{"formula": "Ca3Rh4Ga4", "sg": "I-43m", "xc": "DFT (r2SCAN)", "calculated band gap [eV]": 0.00}
{"formula": "B2CoCr2", "sg": "P4/mbm", "xc": "DFT (r2SCAN)", "field gradient Vzz (Cr) [×10²¹ V/m²]": -0.88, "field gradient's asymmetry (Cr)": 0.23, "quadrupole coupling size (Cr) [MHz]": 3.18, "highest NQR line (Cr) [MHz]": 1.60, "field gradient Vzz (Co) [×10²¹ V/m²]": 0.76, "field gradient's asymmetry (Co)": 0.00}
{"formula": "Au8PdZn2", "sg": "C2/m", "xc": "DFT (r2SCAN)", "quadrupole coupling size (Zn) [MHz]": 4.99, "highest NQR line (Zn) [MHz]": 1.34}
{"formula": "FeThF6", "sg": "I4/mmm", "xc": "r²SCAN+U", "nearest neighbours (Fe–F) [Å]": 2.02, "nearest neighbours (Th–F) [Å]": 2.22}
{"formula": "Cr4Gd4O11", "sg": "P1", "xc": "r²SCAN+U", "energy above hull [meV/atom]": 81, "density [g/cm³]": 7.51}
{"formula": "ordered BiGa0.5Al0.5O3", "sg": "P21/c", "xc": "DFT (r2SCAN)", "volume [Å³ per atom]": 11.2}
{"formula": "MgNi8", "sg": "I4/mmm", "xc": "DFT (r2SCAN)", "states at the Fermi level per eV per atom of its element (Ni 3d)": 1.04}
{"formula": "AgIr3La2Sb4", "sg": "P-4m2", "xc": "DFT (r2SCAN)", "mean interband ε2 from 800 to 2500 nm": 24}
{"formula": "CrNi14Ir", "sg": "Amm2", "xc": "DFT (r2SCAN)", "magnetisation [T]": 0.84, "spin polarisation at Fermi level [%]": -57}
{"formula": "Ir2LaSn2", "sg": "P4/nmm", "xc": "DFT (r2SCAN)", "plasma frequency [eV]": 3.71, "rms Fermi velocity [×10⁵ m/s]": 4.74, "resistivity times mean free path [×10⁻¹⁶ Ω m²]": 17.9, "lowest plasma frequency [eV]": 2.19, "highest plasma frequency [eV]": 4.28, "resistivity times mean free path along best axis [×10⁻¹⁶ Ω m²]": 13.7}
{"formula": "ScSe3Si", "sg": "R-3", "xc": "r²SCAN+rVV10 shifted to the HSE06 gap", "refractive index at long wavelengths": 2.68, "electronic permittivity": 7.20, "refractive index at 589 nm": 3.07, "birefringence at long wavelengths": 0.289, "birefringence at 589 nm": 0.470, "onset of direct absorption at 1 per μm [eV]": 2.16}
{"formula": "Ir2MgV", "sg": "P4/mmm", "xc": "DFT (r2SCAN)", "mean spins with what they induce (V) [μB]": 0.68}
{"formula": "18H-silicon carbide", "sg": "P3m1", "xc": "DFT (r2SCAN)", "electron effective mass [electron masses]": 0.53, "lab value": "SiC (α, wurtzite, P63mc): electron mass 0.6 m_e"}
{"formula": "RbMo2O2F9", "sg": "P2/c", "xc": "r²SCAN+rVV10 shifted to the HSE06 gap", "refractive index at 589 nm (at 7° from a)": 1.68, "refractive index at 589 nm (along b)": 1.70, "refractive index at 589 nm (nearly perpendicular to the ab plane)": 1.80}
{"formula": "Co4HfPd", "sg": "F-43m", "xc": "DFT (r2SCAN)", "wavelength (dip in reflectance) [nm]": 470, "reflectance (dip in reflectance) [%]": 52}
{"formula": "ZrTi3Ru4", "sg": "Pmmm", "xc": "DFT (r2SCAN)", "colour CIELAB (L*)": 81, "colour CIELAB (a*)": 0.00, "colour CIELAB (b*)": -1, "colour CIELAB (C*)": 1}
{"formula": "AgBr4Cl2Cs2Cu", "sg": "I4/mmm", "xc": "r²SCAN+rVV10", "volume [Å³ per atom]": 29.2}
{"formula": "CNb3Rh", "sg": "Cmcm", "xc": "DFT (r2SCAN)", "states at the Fermi level [per eV per atom]": 0.74}
{"formula": "Na2Se4SnTh", "sg": "P2/m", "xc": "r²SCAN+rVV10 shifted to the HSE06 gap", "refractive index at 589 nm (nearly perpendicular to the bc plane)": 2.73, "refractive index at 589 nm (along b)": 3.12, "refractive index at 589 nm (at 4° from c)": 3.29}
{"formula": "russellite bismuth tungstate", "xc": "DFT (r2SCAN)", "electron mass (along c) [m_e]": 0.76, "electron mass (along a) [m_e]": 2.5}
{"formula": "NaBaFeCmO6", "sg": "F-43m", "xc": "r²SCAN+U", "calculated band gap [eV]": 0.00}
{"formula": "LaMgSn", "sg": "I4/mmm", "xc": "DFT (r2SCAN)", "formation energy [eV per atom]": -0.71}
{"formula": "Bi5PtSr8", "sg": "I-4", "xc": "r²SCAN+rVV10", "volume [Å³ per atom]": 35.5}
{"formula": "Al3CaCu", "sg": "I4mm", "xc": "DFT (r2SCAN)", "interband ε2 (0.5 eV)": 27, "interband ε2 (0.75 eV)": 27, "interband ε2 (1 eV)": 20, "interband ε2 (1.25 eV)": 16, "interband ε2 (1.5 eV)": 18, "interband ε2 (2 eV)": 24}
{"formula": "GaYZn2", "sg": "Amm2", "xc": "DFT (r2SCAN)", "mean interband ε2 from 800 to 2500 nm": 34}
{"formula": "C9H10EuN3O9", "sg": "P-1", "xc": "r²SCAN+rVV10 shifted to the HSE06 gap", "calculated onset above band gap [eV]": 0.08, "onset of direct absorption at 10 per μm [eV]": 5.64, "direct absorption at 589 nm [per μm]": 0.00, "efficiency of an ideal solar cell 0.5 μm thick by direct absorption [%]": 9.7}
{"formula": "Ag6F2SSe", "sg": "P1", "xc": "DFT (r2SCAN)", "electrons per atom (filled shells, Ag 4d)": 9.8, "band centre from the valence band top (filled shells, Ag 4d) [eV]": -3.36, "electrons per atom (filled shells, Se 4p)": 4.7, "band centre from the valence band top (filled shells, Se 4p) [eV]": -2.88, "electrons per atom (filled shells, S 3p)": 4.9, "band centre from the valence band top (filled shells, S 3p) [eV]": -3.22}
{"formula": "LiNiO4Sn", "sg": "Imma", "xc": "r²SCAN+U", "formation energy [eV per atom]": -1.67}
{"formula": "CoRu3", "sg": "Pmmn", "xc": "DFT (r2SCAN)", "volume [Å³ per atom]": 12.8}
{"formula": "Ca2Cu2In", "sg": "Immm", "xc": "DFT (r2SCAN)", "colour CIELAB (L*)": 86, "colour CIELAB (a*)": 1, "colour CIELAB (b*)": 8, "colour CIELAB (C*)": 8}
{"formula": "As2Ta5W", "sg": "Immm", "xc": "DFT (r2SCAN)", "mean Bader charge (Ta) [e]": 0.71, "mean Bader charge (W) [e]": -0.82, "mean Bader charge (As) [e]": -1.35}
{"formula": "Zn3(PO4)2 (zinc phosphate)", "sg": "P-1", "xc": "DFT (r2SCAN)", "field gradient Vzz (P) [×10²¹ V/m²]": -1.73, "field gradient's asymmetry (P)": 0.13}